First-principles data

| crystal | space group | case | theory | workfunction [eV] |
|---|---|---|---|---|
| CaZnGa3 | I4mm, No. 107 | (100) facet, 8.3 Å thick | DFT (LDA) | 4.2 |
| Y2PtAl | P4/mmm, No. 123 | (110) facet, 5.0 Å thick | DFT-PBEsol | 3.4 |
| Fe2Co3Ni4 | C2/m, No. 12 | (001) facet, 10.5 Å thick | DFT-r2SCAN | 4.6 |
| ZrTa2WC4 | - | (11-20) film, about 8 Å thick, with V for the outermost Ta | DFT-r2SCAN | 3.9 |
| YRhAu2 | I4/mmm, No. 139 | (100) facet, 6.0 Å thick | DFT-HSE06 | 4.1 |
| NiAuSnSb | P3m1, No. 156 | (11-20) facet, 6.2 Å thick | DFT-HSE06 | 4.6 |
| IrPt | R-3m | (10-11) surface, 4.7 Å film | MGGAC | 5.5 |
| Ca5PdAg4 | P4/mmm, No. 123 | (101) facet, 10.6 Å thick | optB88-vdW | 3.3 |